Computed values

When the reaction O-H* + Hf(OiPr)4 → O-Hf(OiPr)3* + iPrOH (Hf(OiPr)4 = tetraisopropoxohafnium) at a full inhibitor layer of (dimethylamino)trimethylsilane (bound by SiMe3(NMe2) + H* → SiC3H9* + C2H7N; 2.5 per nm²), less one molecule per cell, on amorphous HfO2 with 6.7 OH per nm² (1.19 nm² cell, gas at 10 Pa) is calculated with transition-state theory on ωB97M-V//r2SCAN+rVV10 (remark: not checked against measurements; one patch of a glass that a learned potential made; with estimated vibrations), the log10 of the forward rate constant from the adsorbed state (s⁻¹) at 250 °C is 9.8.
We ran transition-state theory on optB88-vdW//r2SCAN+rVV10 on the reaction Cl* + Hf(MeCp)2Me(OMe) → Me* + Hf(MeCp)2Cl(OMe) (Hf(MeCp)2Me(OMe) = methoxo(methyl)bis(methylcyclopentadienyl)hafnium) on α-cristobalite SiO2(101) with 4.9 Cl per nm² (1.63 nm² cell, gas at 10 Pa) (remark: r2SCAN+rVV10 missed its lab check on sticking probabilities; a higher saddle may lie on the way; with estimated vibrations) and found that its log10 of the forward rate constant from the adsorbed state (s⁻¹) at 250 °C is -1.6.